Q: What does r2SCAN+rVV10 give for the lithium rhenium manganese hydride LiReMn2H6 (space group R-3, rhombohedral)?
A: The volume per atom is 7.8 Å³/atom.